Simulation summary

r²SCAN+rVV10 run on bare Cu(111) surface, Br atom (bonded to Hf, and to Cu of the surface; one of 2 alike) of intact adsorbed HfBr4, surface concentration Γ = 1.14 nm⁻² finished: Br-Hf bond distance = 2.60 Å, length of the Br-Cu bond to the substrate = 2.61 Å, height z (z = 0 at the top heavy atom of the adsorbate-free surface) = 2.7 Å